Computed values

AlCTi2 MAX phase in P6_3/mmc
functional: AM05
average DOS within approximately ±0.4 eV of the Fermi level: 0.407 states/eV per atom

rock-salt TaC in Fm-3m, (110) surface, 7.8 Å film
functional: r2SCAN+D3(BJ)
work function: 3.92 eV
measured: TaC (Fm-3m): work function 3.93 eV (298 K)